reaction Ta(N(CH3)2)5* → Ta(CH3NCH2)(N(CH3)2)4* + H* on N-terminated ε-TaN(10-11) by optB88-vdW//rev-vdW-DF2 (remark: this method puts whole depositions too far uphill) -> reaction energy for separately adsorbed reactants and products -1.29 eV